crystal & system & functional & remark & XPS chemical shift of P 2p3/2 vs. P bonded to 3 Cl in PCl3(g) (adsorbate-free surface work function added) [eV] \\
\hline
bare Ir(111) & P atom (bonded to 3 Cl, and to Ir of the surface) of intact adsorbed PCl3, coverage 0.98 per nm² & RPBE ΔSCF on r2SCAN+rVV10 geometries & not checked against measurements; at best metastable, as a reacted form is lower & -2.05 \\